Computed values

Y2PdAl (P4/mmm); r2SCAN; real dielectric function ε_1(633 nm) -0.70; imaginary part of the dielectric function at 633 nm 14
CoCr₂V₈ (C2/m, monoclinic); r2SCAN; real dielectric function ε_1(633 nm) -4.9; imaginary part of the dielectric function at 633 nm 29